DFT results

At the ωB97M-V/SMD//B3LYP-D4 level, aqueous Si–N hydrolysis of the SiF₃-N(SiH₃)₂ cluster model of SiN_x with water as the attacking species (+6 explicit H2O, pure H2O, associative) (remark: this method missed its lab check; the vibrations don't confirm a saddle) shows a Gibbs energy of the first transition state relative to the separated reactants (Si-O forms, 25 °C) of 33.4 kJ/mol.
According to LC-ωPBE-D3(BJ)/SMD//B3LYP-D4, the aqueous cleavage of the Ge-O bond of Ge(GeH3)3-OH (a cluster model of germanium) by HF2⁻ (3 additional explicit water molecules, 1 M etchant, associative mechanism) (remark: this method missed its lab check; no saddle was found, so a constrained structure stands in for it; in ωB97M-V/SMD it lies below a neighboring minimum, so is no barrier from that side) has a Gibbs energy of the first transition state relative to the separated reactants (Ge-F forms, 25 °C) of 40.8 kJ/mol.
At the r2SCAN-D4/SMD//B3LYP-D4 level, the aqueous cleavage of the Si-As bond of SiF3-AsH2 (a cluster model of arsenic-doped silicon) by F⁻ (3 additional explicit water molecules, 1 M etchant, associative mechanism) (remark: this method missed its lab check; no saddle was found, so a constrained structure stands in for it) shows a Gibbs energy of the first transition state relative to the separated reactants (Si-F forms, 25 °C) of 29.2 kJ/mol.
At the ωB97M-V/SMD//B3LYP-D4 level, the aqueous cleavage of the Si-C bond of SiF₃-C₂H₅ (a cluster model of a low-k film, as made or after a plasma) by water (+3 explicit H2O, pure H2O, associative) (remark: this method missed its lab check; in ωB97M-V/SMD it lies below a neighboring minimum, so is no barrier from that side) shows a Gibbs energy of the first transition state relative to the separated reactants (Si-O forms, 25 °C) of 32.1 kJ/mol.
At the ωB97M-V/C-PCM//B3LYP-D4 level, the scission by aqueous HF₂⁻ of the Ta–N bond in a TaO(OH)₂-NHTaO(OH)₂ cluster modeling the oxidized surface of tantalum nitride (3 extra explicit H2O, [etchant] = 1 M, incoming ligand coordinates to the metal first) (remark: this method missed its lab check; includes the metal's uptake of water; the metal may hold too few waters; forms with a further bridge, which can be much lower, were left out) shows a Gibbs energy of the first transition state relative to the separated reactants (Ta-F forms, 25 °C) of -135.0 kJ/mol, a Gibbs energy of the first intermediate relative to the separated reactants (with the bond whole and a new group other than water on the metal, 25 °C) of -208.3 kJ/mol, a Gibbs energy of the second transition state relative to the separated reactants (Ta-F forms and H transfer, 25 °C) of -159.7 kJ/mol, a Gibbs energy of the second intermediate relative to the separated reactants (with the bond whole and a new group other than water on the metal, 25 °C) of -231.5 kJ/mol and a Gibbs energy of the third transition state relative to the separated reactants (Ta-N breaks, 25 °C) of -180.6 kJ/mol.
According to ωB97M-V/C-PCM//B3LYP-D4, HF₂⁻-induced splitting of TaO(OH)₂-OTaO(OH)₂ (Ta₂O₅ model cluster) at its Ta–O bond under aqueous conditions (2 extra explicit H2O, [etchant] = 1 M, incoming ligand coordinates to the metal first) (remark: this method missed its lab check; in ωB97M-V/SMD it lies below a neighboring minimum, so is no barrier from that side; includes the metal's uptake of water; the metal may hold too few waters; forms with a further bridge, which can be much lower, were left out) has a Gibbs energy of the first transition state relative to the separated reactants (Ta-F forms and H transfer, 25 °C) of -87.0 kJ/mol.
According to LC-ωPBE-D3(BJ)/SMD//B3LYP-D4, Si–Ge bond cleavage in Si(OH)F₂-GeH₃ (a cluster model of SiGe) by F⁻ in aqueous solution (3 additional explicit water molecules, 1 M etchant, associative mechanism) (remark: this method missed its lab check; in ωB97M-V/SMD it lies below a neighboring minimum, so is no barrier from that side) has a Gibbs energy of the first transition state relative to the separated reactants (Si-F forms, 25 °C) of 22.4 kJ/mol, a Gibbs energy of the third transition state relative to the separated reactants (H transfer, 25 °C) of 52.0 kJ/mol and a Gibbs energy of the fourth transition state relative to the separated reactants (H transfer, 25 °C) of 55.7 kJ/mol.
At the PBE0-D3(BJ)/SMD//B3LYP-D4 level, the aqueous cleavage of the Si-Si bond of SiH2-SiH2 in the ring SiH2(SiH2)5 (a cluster model of amorphous silicon) by HF (3 further explicit waters, etchant at 1 mol/L, associative path) (remark: this method missed its lab check; in ωB97M-V/SMD it lies below a neighboring minimum, so is no barrier from that side) shows a Gibbs energy of the first transition state relative to the separated reactants (Si-F forms and 2 H transfers, 25 °C) of 79.7 kJ/mol.